a free-standing (011) film of 8 cation layers cut from polar orthorhombic (Pca21) HfO2, polar axis c, with 3 H2O taken up on each face and 1 × (H⁺ taken off on the positive face and H⁺ added on the negative face) per 37 Å² cell by one-shot HSE06 on r²SCAN+rVV10 orbitals and geometries (remark: not checked against measurements) -> surface formation energy (mean of both faces, relative to the crystal and free H2O at 0 K) -0.07 J/m^2, total energy referenced to the bulk monoclinic (P21/c) crystal and isolated H2O molecules at T = 0 K 50.2 meV per cation, ΔE_bulk of the parent phase relative to the m-phase (P21/c) 71.9 meV per cation